Simulation summary

DFT (r2SCAN) run on LaGeBO5 stillwellite (P31, trigonal) finished: calculated density = 5.15 g/cm3, energy above the convex hull of competing phases = -5 meV per atom, cohesion energy = 6.30 eV per atom